DFT results

Cr6(P3O10)(P2O7)2 [P21/m] by r2SCAN+U -> enthalpy of formation -2.35 eV atom⁻¹
tetragonal RbTlPbF4 [I4mm] by r2SCAN -> E_hull 69 meV/atom, cohesion energy 3.71 eV atom⁻¹, volumetric mass density 6.61 g/cm^3, formation energy with SOC -2.332 eV atom⁻¹
orthorhombic BaMgAg2 [Pmmn] by r2SCAN -> mean Bader basin volume V_Bader of Ba 32.2 Å3, mean Bader basin volume V_Bader of Mg 12.6 Å3, mean Bader basin volume V_Bader of Ag 35.1 Å3
ScZr2Ti2 [P4/mbm] by r2SCAN -> imaginary part of the interband dielectric function at 0.5 eV 50, imaginary part of the interband dielectric function at 0.75 eV 40, imaginary part of the interband dielectric function at 1 eV 34, imaginary part of the interband dielectric function at 1.25 eV 33, imaginary part of the interband dielectric function at 1.5 eV 29, imaginary part of the interband dielectric function at 2 eV 27
monoclinic CsTlCdBr4 [P21/m] by r2SCAN+rVV10 -> density of states effective mass for electrons 2.9 m₀, effective density of states in the conduction band at 300 K 1.2e+20 cm⁻³, CB1–CB2 separation 0.03 eV, effective mass of holes 1.5 m₀, hole DOS effective mass 1.6 m₀, VB effective density of states at 300 K 4.9e+19 cm⁻³
V3Mo2Cr2 [C2/m] by r2SCAN -> abs(C_Q) for Cr 3.95 MHz, position of the highest-frequency peak in the chromium NQR spectrum 2.02 MHz
orthorhombic RbCu2TaSe4 [Ama2] by r2SCAN+rVV10 -> E_hull 0.0 meV/atom, cohesion energy 4.39 eV atom⁻¹, volumetric mass density 5.67 g/cm^3, formation energy with SOC -0.854 eV atom⁻¹
orthorhombic CuMnCrO4 [Imma] by r2SCAN+U -> stiffness coefficient c11 289 GPa, stiffness coefficient c12 113 GPa, stiffness coefficient c13 150 GPa, stiffness coefficient c22 249 GPa, stiffness coefficient c23 140 GPa, stiffness coefficient c33 251 GPa
monoclinic Te2Br [Cm] by r2SCAN+rVV10 -> enthalpy of formation -0.17 eV atom⁻¹; vs observed: Te2Br (phase not stated): formation enthalpy -48.22 kJ/mol (298.15 K, e.m.f.)
hexagonal ordered ScTe0.5Se0.5 [P-6m2] by r2SCAN -> absorption cross section per particle volume (C_abs/V) for a small sphere immersed in water, 400 to 700 nm 21 μm²/μm³, absorption cross section per particle volume (C_abs/V) for a small sphere immersed in water, 700 to 1350 nm 12 μm²/μm³
monoclinic Mn2O3F [C2] by r2SCAN+U -> N_3d(E_F) of Mn in states/(eV·Mn atom) 0.29, N_2p(E_F) of O in states/(eV·O atom) 0.10, N_2p(E_F) of F in states/(eV·F atom) 0.052
monoclinic CsIr(SO4)2 [C2/m] by r2SCAN -> effective mass of electrons along the crystallographic b axis 0.63 m₀, electron effective mass along a direction 13° from [10−1] 14 m₀